{"compound": "ScCoIr2B2", "space_group": "#66", "system": "(010) in-plane biaxial strain of -2%", "method": "HSE06", "computed energy band gap [eV]": 0.00}
{"compound": "HfZrCN", "space_group": "#187", "method": "HSE06", "computed energy band gap [eV]": 0.00}
{"compound": "ScPdCu", "space_group": "#63", "method": "PBEsol", "computed energy band gap [eV]": 0.00}
{"compound": "AlB4N5", "space_group": "#82", "system": "(001) in-plane biaxial strain of +3%", "method": "DSH", "computed energy band gap [eV]": 5.55}
{"compound": "CdZn3TeSSe2", "space_group": "Amm2", "method": "LDA", "computed energy band gap [eV]": 0.00}
{"compound": "CdHgC4N4Se4", "space_group": "#82", "method": "HSE06", "computed energy band gap [eV]": 3.25}
{"compound": "Mo3WTe8", "space_group": "#187", "method": "rev-vdW-DF2", "computed energy band gap [eV]": 0.96}
{"compound": "NiPtAl2", "space_group": "#123", "system": "uniaxial [001] strain of -1.6%", "method": "r2SCAN", "computed energy band gap [eV]": 0.00}
{"compound": "HfWGe2Si2", "space_group": "#99", "method": "HSE06", "computed energy band gap [eV]": 0.00}
{"compound": "La4GePTe2", "space_group": "#10", "method": "r2SCAN+D3(BJ)+SOC", "computed energy band gap [eV]": 0.00}
{"compound": "MgH2", "space_group": "Fm-3m", "method": "PBEsol", "computed energy band gap [eV]": 0.00}
{"compound": "SrCaO2", "space_group": "#123", "system": "at p = 2 GPa", "method": "DSH", "computed energy band gap [eV]": 6.47}